| Formula | Functional | Remark | Lowest-direction migration energy relative to bulk [eV] | Migration barrier in the easiest direction minus the bulk's, plus the segregation energy [eV] |
|---|---|---|---|---|
| diffusion of the pair of substitutional S and a vacancy on Ru sites along the Σ9 (221)[1-10] symmetric tilt grain boundary in CsCl-type RuAl | r²SCAN | not checked against measurements; a path might leave an antisite behind; the defect's lowest form includes an antisite, and might come apart | -0.18 | -2.06 |